First-principles data

With r2SCAN+rVV10, we obtain for Pt(111)/V-terminated VB2(0001) (aluminium diboride structure) an interfacial distance of 2.14 Å. With r2SCAN+rVV10, we obtain for Al(111)/V-terminated V2AlC(0001) (211 MAX structure) an interfacial distance of 2.11 Å. Calculations on K(110)/MgF2(100) (rutile structure) with r2SCAN+rVV10 yield an interfacial distance of 2.37 Å. With r2SCAN+rVV10, we obtain for Ir(111)/Ga2O3(010) (β-gallia structure) an interfacial distance of 2.04 Å. With r2SCAN+rVV10, we obtain for Pd(001)/TiO2(001) (anatase structure) an interfacial distance of 1.72 Å. With r2SCAN+rVV10, we obtain for Zn(0001)/InTaO4(010) (wolframite structure) an interfacial distance of 2.27 Å. Calculations on CuPd(110)/Sn-terminated CaSnO3(010) (orthorhombic perovskite structure) with r2SCAN+rVV10 yield an interfacial distance of 1.86 Å. Calculations on Zn(0001)/AlN(10−10) (wurtzite structure) with r2SCAN+rVV10 yield an interfacial distance of 2.38 Å.